DFT results

LiV₃(BO₃)₂(CO₃)₂ (P-1, #2) / DFT-r2SCAN / formation energy per atom -2.3 eV per atom
CuPtSbSe3 (P21) / DFT-r2SCAN / formation energy per atom -0.3 eV per atom
ScMoB₄ (R-3m, #166) / DFT-r2SCAN / formation energy per atom -0.7 eV per atom
CaMn₃Fe₃GeP₃ (P-6m2, #187) / DFT-PBE / formation energy per atom -0.5 eV per atom
Hf₃SnN (Pm-3m, #221) / r²SCAN+rVV10 / formation energy per atom -0.8 eV per atom
Li₄Fe₃O₈ (P1, #1) / r²SCAN+U / formation energy per atom -1.7 eV per atom
ThOBr₂ (P6₃/mmc, #194) / rev-vdW-DF2 / formation energy per atom -2.7 eV per atom; vs measured: ThOBr2 (phase not stated): formation enthalpy -1187.4 kJ/mol, or -3.0766 eV/atom (298.15 K)
Ca₆Au₂N₃Cl (P-3m1, #164) / DFT-r2SCAN / formation energy per atom -1.2 eV per atom
Ba2Y2Sc4O11 (Amm2) / DFT-PBE / formation energy per atom -3.3 eV per atom
lead(II) arsenate (R-3m, #166) / DFT-r2SCAN / formation energy per atom -1.4 eV per atom; vs measured: Pb3(AsO4)2 (P21/c): formation enthalpy -1780.2 kJ/mol (298 K)
Hg₃O(SO₄) (Cm, #8) / DFT-r2SCAN / formation energy per atom -0.8 eV per atom
RbFe₂As₂ (I4/mmm, #139) / DFT-PBEsol / formation energy per atom -0.3 eV per atom